DFT (r2SCAN) gives TiTa2Mn3 (space group P4/mmm) a Curie temperature of 166 K.
DFT (r2SCAN) gives Sc6FeSn2 (space group P-62m) a Curie temperature of 447 K, a mean-field ordering temperature of 577 K, a T_CW of 577 K and an energy width of the spin-wave spectrum of 183 meV.
DFT (r2SCAN) gives CrRu6Ga5 (space group Cmmm) a Curie temperature of 95 K, a mean-field ordering temperature of 116 K, a T_CW of 116 K and an energy width of the spin-wave spectrum of 40 meV.
DFT (r2SCAN) predicts that Ti4Co2Ni3 (space group C2/m) has a Curie temperature of 241 K, a mean-field ordering temperature of 291 K, a T_CW of 291 K and an energy width of the spin-wave spectrum of 207 meV.
DFT (r2SCAN) predicts that Ba2MgFeO6 (space group Fm-3m) has a Curie temperature of 159 K, a mean-field ordering temperature of 178 K, a T_CW of 178 K, an energy width of the spin-wave spectrum of 26 meV, a D_sw of 221 meV Å² and an exchange stiffness A of 2.8 pJ/m.
DFT (r2SCAN) gives Mn2FeAlO6 (space group P1) a Curie temperature of 262 K, a mean-field ordering temperature of 443 K, a T_CW of -384 K, an energy width of the spin-wave spectrum of 61 meV, a D_sw of 238 meV Å² and an exchange stiffness A of 2.9 pJ/m.
DFT (r2SCAN) predicts that Y4Bi3 (space group I-43d) has a Curie temperature of 479 K, a mean-field ordering temperature of 728 K and a T_CW of 728 K.
DFT (r2SCAN) gives Y2Bi (space group P4/nmm) a Curie temperature of 86 K, a mean-field ordering temperature of 181 K and a T_CW of 181 K.
DFT (r2SCAN) predicts that Rb3Ag2CrBr9 (space group P-3m1) has a Curie temperature of 46 K, a mean-field ordering temperature of 49 K, a T_CW of 49 K and an energy width of the spin-wave spectrum of 8.7 meV.
r2SCAN+U predicts that Ra2EuTeO6 (space group Fm-3m) has a Curie temperature of 6.3 K, a mean-field ordering temperature of 8.0 K, a T_CW of 8.0 K, an energy width of the spin-wave spectrum of 0.83 meV, a D_sw of 3.5 meV Å² and an exchange stiffness A of 0.06 pJ/m.
DFT (r2SCAN) predicts that Sc5Si3 (space group I4/mcm) has a Curie temperature of 83 K.
r2SCAN+U+rVV10 predicts that Fr2VCl6 (space group I4/mmm) has a Curie temperature of 1.5 K, a mean-field ordering temperature of 2.1 K, a T_CW of 2.1 K, an energy width of the spin-wave spectrum of 2.8 meV, a D_sw of 6.6 meV Å² and an exchange stiffness A of 0.01 pJ/m.
DFT (r2SCAN) predicts that BaYFeO4 (space group Pnma) has a Curie temperature of 36 K.
DFT (r2SCAN) gives Ra2CeIrO6 (space group Fm-3m) a Curie temperature of 193 K, a mean-field ordering temperature of 271 K, a T_CW of 271 K and an energy width of the spin-wave spectrum of 192 meV.
DFT (r2SCAN) predicts that Zr3Mn2Pd (space group P4/mmm) has a Curie temperature of 1040 K, a mean-field ordering temperature of 1360 K, a T_CW of 1360 K, an energy width of the spin-wave spectrum of 443 meV, a D_sw of 944 meV Å² and an exchange stiffness A of 15 pJ/m.
DFT (r2SCAN) predicts that Mo2NiPd6 (space group Fmmm) has a Curie temperature of 50 K, a mean-field ordering temperature of 58 K, a T_CW of 58 K and an energy width of the spin-wave spectrum of 42 meV.
DFT (r2SCAN) gives MgTi5Mn4 (space group P4/mmm) a Curie temperature of 585 K and an energy width of the spin-wave spectrum of 415 meV.
DFT (r2SCAN) gives inverse spinel magnesium ferrite (space group P4122) a Curie temperature of 703 K, a mean-field ordering temperature of 1020 K, a T_CW of -1100 K and an energy width of the spin-wave spectrum of 118 meV. In experiments on MgFe2O4 (spinel, Fd-3m), the Curie temperature is 440 °C.
DFT (r2SCAN) predicts that Sc5Fe2Cu (space group I4/mcm) has a Curie temperature of 418 K, a mean-field ordering temperature of 802 K, a T_CW of 802 K and an energy width of the spin-wave spectrum of 319 meV.
DFT (r2SCAN) gives Cr2MoF8 (space group C2/m) a Curie temperature of 158 K, a mean-field ordering temperature of 284 K, a T_CW of 85 K, an energy width of the spin-wave spectrum of 87 meV, a D_sw of 209 meV Å² and an exchange stiffness A of 2.4 pJ/m.
DFT (r2SCAN) gives Ba3Fe2RhO9 (space group P63mc) a Curie temperature of 336 K, a mean-field ordering temperature of 678 K, a T_CW of -732 K, an energy width of the spin-wave spectrum of 93 meV, a D_sw of 451 meV Å² and an exchange stiffness A of 2.7 pJ/m.
DFT (r2SCAN) gives Y2ZnSn (space group P21/m) a Curie temperature of 77 K, a mean-field ordering temperature of 103 K and a T_CW of 103 K.
DFT (r2SCAN) gives La2NiCoO6 (space group P21/c) a Curie temperature of 263 K, a mean-field ordering temperature of 411 K, a T_CW of 391 K, an energy width of the spin-wave spectrum of 325 meV, a D_sw of 219 meV Å² and an exchange stiffness A of 2.3 pJ/m.
DFT (r2SCAN) gives ZnFe2O4 (zinc ferrite) (space group R3m) a Curie temperature of 332 K, a mean-field ordering temperature of 623 K, a D_sw of 103 meV Å² and an exchange stiffness A of 2.8 pJ/m. When ZnFe2O4 (Fd-3m) is measured, the Curie temperature is 60 °C, or 333 K (rapidly quenched, otherwise nonmagnetic).